Computed values

According to r²SCAN, K2NiF4-type Ba₂O₄Ru has a density of 6.82 g/cm³, a decomposition energy ΔE_d (compound minus competing phases) of -10 meV per atom, an energy of cohesion of 5.40 eV per atom and a N(E_F) of 0.28 per eV per atom.

According to r2SCAN+rVV10, KMoN6 (space group R-3m) has a density of 2.97 g/cm³, a decomposition energy ΔE_d (compound minus competing phases) of 151 meV per atom, an energy of cohesion of 4.64 eV per atom and a N(E_F) of 0.48 per eV per atom.

According to r²SCAN, VPd3 (space group Pm-3m) has a density of 10.53 g/cm³, a decomposition energy ΔE_d (compound minus competing phases) of -7 meV per atom, an energy of cohesion of 4.52 eV per atom and a N(E_F) of 0.94 per eV per atom.

According to r2SCAN+rVV10, H₆MnN₂S (space group Imm2) has a density of 1.95 g/cm³, a decomposition energy ΔE_d (compound minus competing phases) of 2 meV per atom and an energy of cohesion of 3.52 eV per atom.

According to r2SCAN+U+rVV10, OV (space group Pm3̄m) has a density of 5.30 g/cm³, a decomposition energy ΔE_d (compound minus competing phases) of 293 meV per atom and a N(E_F) of 0.36 per eV per atom. When OV (cubic, defect NaCl type, Fm-3m) is measured, the density is 5.76 g/cm³.

According to r2SCAN+U, β-MnO₂ has a density of 5.21 g/cm³. In the lab, it shows a density of 5.06 g/cm³ (pyrolusite (β), pure material).

At the r2SCAN+U+rVV10 level, ordered WBr₁.₅Cl₁.₅ (space group Pmmn) shows a density of 5.36 g/cm³ and a decomposition energy ΔE_d (compound minus competing phases) of 22 meV per atom.

At the r²SCAN level, CsSrCrUO6 (space group F-43m) shows a density of 7.16 g/cm³, a decomposition energy ΔE_d (compound minus competing phases) of 148 meV per atom and an energy of cohesion of 5.67 eV per atom.